SrHf(BO3)2 in R-3, No. 148; r²SCAN+U ΔSCF, scaled to measurement; position of the lowest-energy 4f-5d absorption band of Eu(II) 3.14 eV; photon energy of the Eu²⁺ 5d–4f luminescence 2.88 eV